{"compound": "Zr2NiPdAg2In2", "space_group": "P-4m2, no. 115", "method": "r2SCAN", "mean interband ε″ (800–2500 nm)": 28}
{"compound": "LiCu2O3", "space_group": "Pmmn", "method": "r2SCAN", "mean interband ε″ (800–2500 nm)": 4.4}
{"compound": "Ba2HfNbN4", "space_group": "P4mm, no. 99", "method": "r2SCAN", "mean interband ε″ (800–2500 nm)": 3.2}
{"compound": "Zr2RhPt3Si4", "space_group": "P-4m2, no. 115", "method": "r2SCAN", "mean interband ε″ (800–2500 nm)": 23}
{"compound": "RhIr5B4", "space_group": "C2/m", "method": "r2SCAN", "mean interband ε″ (800–2500 nm)": 34}
{"compound": "Y2Ir5SnSi2", "space_group": "P4/mbm, no. 127", "method": "r2SCAN", "mean interband ε″ (800–2500 nm)": 20}
{"compound": "V2MoPt", "space_group": "P4/mmm", "method": "r2SCAN", "mean interband ε″ (800–2500 nm)": 45}
{"compound": "Ti5Si2Bi", "space_group": "I4/mcm, no. 140", "method": "r2SCAN", "mean interband ε″ (800–2500 nm)": 31}
{"compound": "CaAuSi", "space_group": "C2/m, no. 12", "method": "r2SCAN", "mean interband ε″ (800–2500 nm)": 19}
{"compound": "Sc3CSb", "space_group": "Cmcm, no. 63", "method": "r2SCAN", "mean interband ε″ (800–2500 nm)": 15}
{"compound": "GeVS2", "space_group": "P63/mmc", "method": "r2SCAN", "mean interband ε″ (800–2500 nm)": 15}
{"compound": "TaNb2VN", "space_group": "P4/mmm", "method": "r2SCAN", "mean interband ε″ (800–2500 nm)": 44}
{"compound": "LiNpCu2P2", "space_group": "P-3m1, no. 164", "method": "r2SCAN", "mean interband ε″ (800–2500 nm)": 12}
{"compound": "NbPd9Zn2", "space_group": "P4/mmm", "method": "r2SCAN", "mean interband ε″ (800–2500 nm)": 40}
{"compound": "Nb2Zn3Al3", "space_group": "Pmmm, no. 47", "method": "r2SCAN", "mean interband ε″ (800–2500 nm)": 14}
{"compound": "alpha-tungsten monoboride", "space_group": "I4_1/amd, no. 141", "method": "r2SCAN", "mean interband ε″ (800–2500 nm)": 49}
{"compound": "La4IrTeS2", "space_group": "P2/m, no. 10", "method": "r2SCAN+rVV10", "mean interband ε″ (800–2500 nm)": 12}
{"compound": "LaCo2GeP", "space_group": "I4mm, no. 107", "method": "r2SCAN", "mean interband ε″ (800–2500 nm)": 22}
{"compound": "Pd8Ge2Sb", "space_group": "C2/m, no. 12", "method": "r2SCAN", "mean interband ε″ (800–2500 nm)": 30}
{"compound": "ordered TiGa0.5Al2.5", "space_group": "Pbam, no. 55", "method": "r2SCAN", "mean interband ε″ (800–2500 nm)": 26}
{"compound": "CaCuZnSi2", "space_group": "I-4m2, no. 119", "method": "r2SCAN", "mean interband ε″ (800–2500 nm)": 9.5}
{"compound": "Ag3Al", "space_group": "I4/mmm, no. 139", "method": "r2SCAN", "mean interband ε″ (800–2500 nm)": 9.1}
{"compound": "La4SnTe2Se", "space_group": "P2/m, no. 10", "method": "r2SCAN+rVV10", "mean interband ε″ (800–2500 nm)": 5.7}
{"compound": "Pt3GaO8", "space_group": "R-3m, no. 166", "method": "r2SCAN+rVV10", "mean interband ε″ (800–2500 nm)": 3.0}
{"compound": "TiNb14In", "space_group": "P4/mmm, no. 123", "method": "r2SCAN", "mean interband ε″ (800–2500 nm)": 58}
{"compound": "AgTe2Se4", "space_group": "P-1, no. 2", "method": "r2SCAN+rVV10", "mean interband ε″ (800–2500 nm)": 17}
{"compound": "Y3Au2Zn2Si4", "space_group": "Immm, no. 71", "method": "r2SCAN", "mean interband ε″ (800–2500 nm)": 22}
{"compound": "IrZn15", "space_group": "P-6m2, no. 187", "method": "r2SCAN", "mean interband ε″ (800–2500 nm)": 55}
{"compound": "Au4HgP10", "space_group": "R3m, no. 160", "method": "r2SCAN", "mean interband ε″ (800–2500 nm)": 8.2}
{"compound": "Sc4CO", "space_group": "Imma, no. 74", "method": "r2SCAN", "mean interband ε″ (800–2500 nm)": 20}
{"compound": "Ba2PtAs3", "space_group": "Fmmm, no. 69", "method": "r2SCAN+rVV10", "mean interband ε″ (800–2500 nm)": 13}
{"compound": "La3Rh4Ga2", "space_group": "C2/m", "method": "r2SCAN", "mean interband ε″ (800–2500 nm)": 35}